[r2SCAN+U] Ba2Ti2O5 (space group Pmmm, #47): absorption cross section per unit volume of a small sphere in water from 400 to 700 nm = 6.3 μm²/μm³, absorption cross section per unit volume of a small sphere in water from 700 to 1350 nm = 9.5 μm²/μm³
[DFT-r2SCAN] BaCu4Sb2 (space group R-3m, #166): absorption cross section per unit volume of a small sphere in water from 400 to 700 nm = 13 μm²/μm³, absorption cross section per unit volume of a small sphere in water from 700 to 1350 nm = 6.5 μm²/μm³
[DFT-r2SCAN] Sr2Pt6BAs (space group I4mm, #107): absorption cross section per unit volume of a small sphere in water from 400 to 700 nm = 15 μm²/μm³, absorption cross section per unit volume of a small sphere in water from 700 to 1350 nm = 4.3 μm²/μm³
[DFT-r2SCAN] ZrIrIn2 (space group Cmcm): absorption cross section per unit volume of a small sphere in water from 400 to 700 nm = 14 μm²/μm³, absorption cross section per unit volume of a small sphere in water from 700 to 1350 nm = 3.7 μm²/μm³
[DFT-r2SCAN] Sr5In2Al3Sn (space group P-6m2): absorption cross section per unit volume of a small sphere in water from 400 to 700 nm = 17 μm²/μm³, absorption cross section per unit volume of a small sphere in water from 700 to 1350 nm = 4.4 μm²/μm³
[DFT-r2SCAN] CaScZn10 (space group Pmmm, #47): absorption cross section per unit volume of a small sphere in water from 400 to 700 nm = 11 μm²/μm³, absorption cross section per unit volume of a small sphere in water from 700 to 1350 nm = 6.6 μm²/μm³
[DFT-r2SCAN] Sr3In4Al2 (space group C2/m, #12): absorption cross section per unit volume of a small sphere in water from 400 to 700 nm = 14 μm²/μm³, absorption cross section per unit volume of a small sphere in water from 700 to 1350 nm = 4.4 μm²/μm³
[DFT-r2SCAN] Mg2ZrPt9 (space group P4/mmm, #123): absorption cross section per unit volume of a small sphere in water from 400 to 700 nm = 9.7 μm²/μm³, absorption cross section per unit volume of a small sphere in water from 700 to 1350 nm = 5.0 μm²/μm³
[DFT-r2SCAN] TiNbMn (space group Imma, #74): absorption cross section per unit volume of a small sphere in water from 400 to 700 nm = 11 μm²/μm³, absorption cross section per unit volume of a small sphere in water from 700 to 1350 nm = 3.2 μm²/μm³
[r2SCAN+rVV10] Hf3Te4 (space group P6_3/m, #176): absorption cross section per unit volume of a small sphere in water from 400 to 700 nm = 16 μm²/μm³, absorption cross section per unit volume of a small sphere in water from 700 to 1350 nm = 11 μm²/μm³
[DFT-r2SCAN] YMg3Au4 (space group P4/mmm): absorption cross section per unit volume of a small sphere in water from 400 to 700 nm = 26 μm²/μm³, absorption cross section per unit volume of a small sphere in water from 700 to 1350 nm = 2.4 μm²/μm³
[DFT-r2SCAN] ScNbZn4 (space group F-43m): absorption cross section per unit volume of a small sphere in water from 400 to 700 nm = 14 μm²/μm³, absorption cross section per unit volume of a small sphere in water from 700 to 1350 nm = 5.1 μm²/μm³
[DFT-r2SCAN] Ca3Pd4In4 (space group Immm, #71): absorption cross section per unit volume of a small sphere in water from 400 to 700 nm = 26 μm²/μm³, absorption cross section per unit volume of a small sphere in water from 700 to 1350 nm = 4.7 μm²/μm³
[DFT-r2SCAN] Sc3Ga4 (space group I4/mmm): absorption cross section per unit volume of a small sphere in water from 400 to 700 nm = 17 μm²/μm³, absorption cross section per unit volume of a small sphere in water from 700 to 1350 nm = 6.4 μm²/μm³
[r2SCAN+rVV10] cubic antiperovskite Ba3SnN: absorption cross section per unit volume of a small sphere in water from 400 to 700 nm = 15 μm²/μm³, absorption cross section per unit volume of a small sphere in water from 700 to 1350 nm = 13 μm²/μm³
[r2SCAN+rVV10] Pd4SnSb12 (space group Im-3, #204): absorption cross section per unit volume of a small sphere in water from 400 to 700 nm = 12 μm²/μm³, absorption cross section per unit volume of a small sphere in water from 700 to 1350 nm = 4.7 μm²/μm³
[DFT-r2SCAN] HfTi3N2 (space group Amm2): absorption cross section per unit volume of a small sphere in water from 400 to 700 nm = 15 μm²/μm³, absorption cross section per unit volume of a small sphere in water from 700 to 1350 nm = 6.6 μm²/μm³
[DFT-r2SCAN] LaAg2Ga (space group Amm2, #38): absorption cross section per unit volume of a small sphere in water from 400 to 700 nm = 20 μm²/μm³, absorption cross section per unit volume of a small sphere in water from 700 to 1350 nm = 5.1 μm²/μm³
[DFT-r2SCAN] Sc6Pt5In (space group Cmmm): absorption cross section per unit volume of a small sphere in water from 400 to 700 nm = 26 μm²/μm³, absorption cross section per unit volume of a small sphere in water from 700 to 1350 nm = 6.7 μm²/μm³
[DFT-r2SCAN] Na15Sn4 (space group I-43d): absorption cross section per unit volume of a small sphere in water from 400 to 700 nm = 22 μm²/μm³, absorption cross section per unit volume of a small sphere in water from 700 to 1350 nm = 4.5 μm²/μm³
[DFT-r2SCAN] Rh3PdZn4 (space group P4/mmm, #123): absorption cross section per unit volume of a small sphere in water from 400 to 700 nm = 20 μm²/μm³, absorption cross section per unit volume of a small sphere in water from 700 to 1350 nm = 6.9 μm²/μm³
[DFT-r2SCAN] MgZrIrPt (space group I-4m2, #119): absorption cross section per unit volume of a small sphere in water from 400 to 700 nm = 17 μm²/μm³, absorption cross section per unit volume of a small sphere in water from 700 to 1350 nm = 3.5 μm²/μm³
[DFT-r2SCAN] SrPdPt2 (space group R-3m): absorption cross section per unit volume of a small sphere in water from 400 to 700 nm = 19 μm²/μm³, absorption cross section per unit volume of a small sphere in water from 700 to 1350 nm = 4.4 μm²/μm³
[DFT-r2SCAN] Ba2AuGa3 (space group Fmmm, #69): absorption cross section per unit volume of a small sphere in water from 400 to 700 nm = 24 μm²/μm³, absorption cross section per unit volume of a small sphere in water from 700 to 1350 nm = 6.2 μm²/μm³
[DFT-r2SCAN] MgHf4Pd15 (space group P4/mmm, #123): absorption cross section per unit volume of a small sphere in water from 400 to 700 nm = 7.6 μm²/μm³, absorption cross section per unit volume of a small sphere in water from 700 to 1350 nm = 2.1 μm²/μm³
[DFT-r2SCAN] Ba2Pt3CuSi4 (space group P-4m2): absorption cross section per unit volume of a small sphere in water from 400 to 700 nm = 29 μm²/μm³, absorption cross section per unit volume of a small sphere in water from 700 to 1350 nm = 6.2 μm²/μm³
[DFT-r2SCAN] SrCoNi2 (space group R-3m, #166): absorption cross section per unit volume of a small sphere in water from 400 to 700 nm = 17 μm²/μm³, absorption cross section per unit volume of a small sphere in water from 700 to 1350 nm = 6.1 μm²/μm³
[DFT-r2SCAN] Ti2Ta4W3 (space group P-3m1, #164): absorption cross section per unit volume of a small sphere in water from 400 to 700 nm = 14 μm²/μm³, absorption cross section per unit volume of a small sphere in water from 700 to 1350 nm = 5.5 μm²/μm³
[DFT-r2SCAN] Ni3RuGa4 (space group P4/mmm, #123): absorption cross section per unit volume of a small sphere in water from 400 to 700 nm = 20 μm²/μm³, absorption cross section per unit volume of a small sphere in water from 700 to 1350 nm = 6.9 μm²/μm³
[DFT-r2SCAN] Sr3PdIn3Ge2 (space group P-62m, #189): absorption cross section per unit volume of a small sphere in water from 400 to 700 nm = 17 μm²/μm³, absorption cross section per unit volume of a small sphere in water from 700 to 1350 nm = 4.6 μm²/μm³
[DFT-r2SCAN] CaIrAlSi2 (space group I-4m2, #119): absorption cross section per unit volume of a small sphere in water from 400 to 700 nm = 15 μm²/μm³, absorption cross section per unit volume of a small sphere in water from 700 to 1350 nm = 5.8 μm²/μm³
[DFT-r2SCAN] Sr2RhIrN2 (space group Pmmm, #47): absorption cross section per unit volume of a small sphere in water from 400 to 700 nm = 27 μm²/μm³, absorption cross section per unit volume of a small sphere in water from 700 to 1350 nm = 5.9 μm²/μm³